RaCr$_{2}$Bi$_{2}$ (No. 139), P = 0.5 GPa; r2SCAN; volume change: -1.207 %
Pt$_{2}$In (No. 194), P = 15 GPa; r2SCAN; volume change: -6.462 %
RuPt2Ni2Ga5 (P4mm), at 4 GPa; r2SCAN; volume change: -2.008 %
In$_{2}$GeS$_{4}$ (No. 119), P = 4 GPa; r2SCAN; volume change: -5.558 %
Rb2ZrI3Br3 (R-3m), at 2 GPa; HSE06; volume change: -13.55 %
Y$_{5}$LiIn$_{4}$ (No. 123), P = 2 GPa; r2SCAN; volume change: -3.384 %
Mn14CrCo (P4/mmm), at 8 GPa; r2SCAN; volume change: -2.467 %
Mo$_{3}$Si$_{4}$C$_{7}$ (No. 160), P = 7.5 GPa; r2SCAN; volume change: -3.074 %
Gd$_{2}$MoO$_{6}$ (No. 121), P = 8 GPa; PBEsol; volume change: -5.449 %
Zn$_{4}$S$_{3}$Te (No. 160), P = 4 GPa; HSE06; volume change: -4.912 %
Li2MoTe4 (I-42m), at 2 GPa; r²SCAN+rVV10; volume change: -10.15 %
Be$_{2}$SnPbAs$_{4}$ (No. 82), P = 1 GPa; HSE06; volume change: -1.461 %
Mg$_{4}$IrPtAl$_{2}$ (No. 187), P = 2 GPa; r2SCAN; volume change: -1.947 %
tetragonal Mo5Si3 (I4/mcm), at 2 GPa; r2SCAN; volume change: -0.768 %
BaSrCo$_{4}$P$_{8}$ (No. 123), P = 12 GPa; r2SCAN; volume change: -7.968 %
Ti2Pt3S4Se6 (P3m1), at 2 GPa; r²SCAN+D3(BJ); volume change: -5.080 %
C6H12N3OP (R3m), at 2 GPa; HSE06+D3; volume change: -8.945 %
NbIrGa$_{5}$ (No. 123), P = 10 GPa; r2SCAN; volume change: -6.075 %
tetragonal CHN, P = 2 GPa; HSE06+D3; volume change: -17.71 %
Ni2PtCu4Al3 (P3m1), at 16 GPa; r2SCAN; volume change: -9.112 %
Pd7Ni2Sn2Sb (P-3m1), at 12 GPa; r2SCAN; volume change: -5.917 %
AuAg$_{6}$ (No. 166), P = 2.5 GPa; r2SCAN; volume change: -2.151 %
Mg$_{2}$Be$_{2}$ZnTe$_{5}$ (No. 160), P = 2 GPa; r2SCAN; volume change: -3.159 %
BaAlBO$_{3}$F$_{2}$ (No. 176), P = 4 GPa; HSE06; volume change: -4.964 %
Co$_{5}$Ge (No. 164), P = 10 GPa; r2SCAN; volume change: -4.624 %
PdZrF$_{6}$ (No. 148), P = 1.5 GPa; r2SCAN; volume change: -7.164 %
Cu$_{2}$InGaS$_{4}$ (No. 121), P = 6 GPa; HSE06; volume change: -7.338 %
NbCo$_{3}$ (No. 139), P = 1.5 GPa; PBEsol; volume change: -0.630 %
MgV2O4 (I41/amd), at 5 GPa; r2SCAN; volume change: -2.502 %
Mn$_{7}$Pd$_{9}$ (No. 139), P = 9 GPa; r2SCAN (remark: not the ground state); volume change: -5.239 %
CsKInBi (No. 160), P = 1.5 GPa; HSE06; volume change: -11.06 %
Co$_{3}$Ni (No. 187), P = 4 GPa; PBEsol; volume change: -1.564 %